Q: What does r²SCAN+U give for Am1 Cu3 O7 Ra1 Sr1 (#25)?
A: The n(Cu 3d) per atom summed over filled states is 9.2, the centre of gravity of the occupied Cu 3d states with respect to the Fermi energy is -4.32 eV, the n(Am 6d) per atom summed over filled states is 1.3, the centre of gravity of the occupied Am 6d states with respect to the Fermi energy is -4.49 eV, the n(Am 5f) per atom summed over filled states is 6.0 and the centre of gravity of the occupied Am 5f states with respect to the Fermi energy is -1.22 eV.

Q: What does DFT-r2SCAN give for Au11 Bi3 (#71)?
A: The n(Au 5d) per atom summed over filled states is 9.7, the centre of gravity of the occupied Au 5d states with respect to the Fermi energy is -4.37 eV, the n(Bi 6s) per atom summed over filled states is 2.0, the centre of gravity of the occupied Bi 6s states with respect to the Fermi energy is -11.12 eV, the n(Bi 6p) per atom summed over filled states is 3.2 and the centre of gravity of the occupied Bi 6p states with respect to the Fermi energy is -3.73 eV.

Task: estimate the DFT-r2SCAN result for Co1 Ga1 La3 S7 (#173).
Answer: n(La 5d) per atom summed over filled states 1.7, n(La 4f) per atom summed over filled states 0.2, centroid of the occupied La 4f PDOS (E_VBM = 0) -1.69 eV, n(Co 3d) per atom summed over filled states 7.4, centroid of the occupied Co 3d PDOS (E_VBM = 0) -2.43 eV and n(Ga 4s) per atom summed over filled states 0.9

Q: What does DFT-r2SCAN give for Al1 Cr1 W2 (#71)?
A: The n(W 5d) per atom summed over filled states is 5.0, the centre of gravity of the occupied W 5d states with respect to the Fermi energy is -2.84 eV, the n(Cr 3d) per atom summed over filled states is 5.1, the centre of gravity of the occupied Cr 3d states with respect to the Fermi energy is -2.08 eV, the n(Al 3p) per atom summed over filled states is 2.4 and the centre of gravity of the occupied Al 3p states with respect to the Fermi energy is -3.59 eV.

Q: What does r²SCAN+rVV10 give for Ag1 Cl6 K1 Te1 (#149)?
A: The n(Te 5p) per atom summed over filled states is 2.6, the n(Cl 3p) per atom summed over filled states is 5.5 and the centroid of the occupied Cl 3p PDOS (E_VBM = 0) is -2.49 eV.

Task: estimate the DFT-r2SCAN result for La1 Sn3 Ti1 (#194).
Answer: n(Sn 5s) per atom summed over filled states 1.4, centre of gravity of the occupied Sn 5s states with respect to the Fermi energy -7.69 eV, n(Sn 5p) per atom summed over filled states 2.7 and centre of gravity of the occupied Sn 5p states with respect to the Fermi energy -2.76 eV

Q: What does DFT-r2SCAN give for Hf1 Ru1 Te1 (#216)?
A: The n(Hf 5d) per atom summed over filled states is 3.0, the centroid of the occupied Hf 5d PDOS (E_VBM = 0) is -2.21 eV, the n(Ru 4d) per atom summed over filled states is 7.6, the centroid of the occupied Ru 4d PDOS (E_VBM = 0) is -2.02 eV, the n(Te 5s) per atom summed over filled states is 1.6 and the centroid of the occupied Te 5s PDOS (E_VBM = 0) is -12.67 eV.

Task: estimate the r²SCAN+rVV10 result for I1 O7 Sb5 (#190).
Answer: n(I 5p) per atom summed over filled states 5.5 and centroid of the occupied I 5p PDOS (E_VBM = 0) -0.58 eV

Task: estimate the DFT-r2SCAN result for C6 Ta5 V1 (#12).
Answer: n(Ta 5d) per atom summed over filled states 3.7, n(V 3d) per atom summed over filled states 3.7, centre of gravity of the occupied V 3d states with respect to the Fermi energy -2.98 eV, n(C 2p) per atom summed over filled states 3.4 and centre of gravity of the occupied C 2p states with respect to the Fermi energy -4.81 eV

Q: What does DFT-r2SCAN give for Al2 Pd1 Sr1 (#63)?
A: The n(Pd 4d) per atom summed over filled states is 9.4, the centre of gravity of the occupied Pd 4d states with respect to the Fermi energy is -3.88 eV, the n(Al 3p) per atom summed over filled states is 2.5 and the centre of gravity of the occupied Al 3p states with respect to the Fermi energy is -2.57 eV.

Task: estimate the DFT-r2SCAN result for Au4 Sn4 Ti3 (#121).
Answer: n(Ti 3d) per atom summed over filled states 2.8, centroid of the occupied Ti 3d PDOS (E_VBM = 0) -1.73 eV, n(Au 5d) per atom summed over filled states 9.5, centroid of the occupied Au 5d PDOS (E_VBM = 0) -5.60 eV, n(Sn 5s) per atom summed over filled states 1.5 and centroid of the occupied Sn 5s PDOS (E_VBM = 0) -7.51 eV

Task: estimate the r²SCAN+rVV10 result for Ca6 Ir1 Sb2 (#189).
Answer: n(Ir 5d) per atom summed over filled states 8.8, centre of gravity of the occupied Ir 5d states with respect to the Fermi energy -1.99 eV, n(Sb 5s) per atom summed over filled states 1.8, centre of gravity of the occupied Sb 5s states with respect to the Fermi energy -9.52 eV, n(Sb 5p) per atom summed over filled states 4.9 and centre of gravity of the occupied Sb 5p states with respect to the Fermi energy -2.65 eV

Task: estimate the DFT-r2SCAN result for C1 Ga1 Mn1 Mo1 (#186).
Answer: n(Mo 4d) per atom summed over filled states 5.2, centre of gravity of the occupied Mo 4d states with respect to the Fermi energy -3.66 eV, n(Mn 3d) per atom summed over filled states 5.6, centre of gravity of the occupied Mn 3d states with respect to the Fermi energy -3.05 eV, n(Ga 4s) per atom summed over filled states 1.1 and centre of gravity of the occupied Ga 4s states with respect to the Fermi energy -7.02 eV

Task: estimate the DFT-r2SCAN result for Gd4 S12 Si3 (#161).
Answer: n(Gd 5d) per atom summed over filled states 1.7, n(Gd 4f) per atom summed over filled states 7.1, centroid of the occupied Gd 4f PDOS (E_VBM = 0) -4.68 eV, n(Si 3p) per atom summed over filled states 2.2, n(S 3p) per atom summed over filled states 4.7 and centroid of the occupied S 3p PDOS (E_VBM = 0) -2.34 eV

Q: What does DFT-r2SCAN give for Ce1 Fe2 H6 Hf1 (#166)?
A: The n(Fe 3d) per atom summed over filled states is 6.9, the centroid of the occupied Fe 3d PDOS (E_VBM = 0) is -1.69 eV, the n(H 1s) per atom summed over filled states is 1.1 and the centroid of the occupied H 1s PDOS (E_VBM = 0) is -5.37 eV.

Task: estimate the r²SCAN+rVV10 result for Sr2ZnSnSe5 (Cmc21).
Answer: n(Zn 3d) per atom summed over filled states 10, centroid of the occupied Zn 3d PDOS (E_VBM = 0) -6.37 eV, n(Sn 5s) per atom summed over filled states 1.3, centroid of the occupied Sn 5s PDOS (E_VBM = 0) -7.68 eV, n(Sn 5p) per atom summed over filled states 2.0 and n(Se 4p) per atom summed over filled states 5.0